Crystal; Space group; System; Functional; Remark; Result
rock-salt YAs; Fm-3m; r2SCAN structure; DFT-PBEsol; -; product of bulk resistivity and electron mean free path, ρ₀λ, for constant mean free path 61.6 ×10⁻¹⁶ Ω m²
Cl⁺ fragment ion production via e⁻ + PbOCl2 → PbOCl + Cl⁺ + 2e⁻ in the gas phase; -; -; ωB97M-V//ωB97X-D3(BJ); not checked against measurements; 0 K thermochemical threshold energy 14.54 eV
a-In–Ga–Zn–O with cation ratio In:Ga:Zn = 2:1:1; -; 18 Ga atoms, defect-free, quenched sample 5; LAK on r2SCAN geometries; "such values missed their lab check; a learned potential made the glass"; "mean absolute ⁷¹Ga quadrupolar coupling constant C_Q over all sites 16.0 MHz; mean gallium-71 quadrupolar coupling magnitude C_Q for the 17 atoms with 4 oxygen nearest neighbours 16.3 MHz"
gas-phase ion-pair formation e⁻ + MeNH2 → NHMe⁺ (rearranged) + H⁻ + e⁻; -; parent molecule: methylamine; CCSD(T)//ωB97X-D3(BJ); not checked against measurements; 0 K thermochemical threshold energy 9.44 eV
calcium- and titanium-codoped wurtzite AlN, with 8.33% and 8.33% of cation sites occupied, respectively; -; (0001) film at +3% biaxial strain, one quasi-random Al40Ca4Ti4N48 cell; DFT-PBEsol; not checked against measurements; "unit-cell dimension a 3.283 Å; unit-cell parameter c 4.877 Å"
perovskite SrTiO3 with 1 Hf for Ti in 4 formula units; -; (110) film at +2% biaxial strain, space group P1; DFT-PBEsol; "not checked against measurements; for one orientation of the dopants"; "strain energy referenced to the fully relaxed, stress-free cell 37.9 meV per formula unit; mean in-plane stress σ_∥ (tension positive) 5.1 GPa"
gaseous CClBr; -; name: bromochloromethylene; B2GP-PLYP-D3(BJ)//ωB97X-D3(BJ); not checked against measurements; "electron affinity (vertical) 1.41 eV; electron affinity (adiabatic) 1.80 eV; vertical detachment energy (VDE) of the anion 2.13 eV"
gas-phase reaction PH2(CF3) → PH2 + CF3; -; -; a collision-limit estimate on CCSD(T)//PBE0-D3(BJ); not checked against measurements; "upper limit of log10 k∞ (k∞ in s⁻¹) at 200 °C -14.6; upper limit of log10 k∞ (k∞ in s⁻¹) at 300 °C -8.8; upper limit of log10 k∞ (k∞ in s⁻¹) at 400 °C -4.8"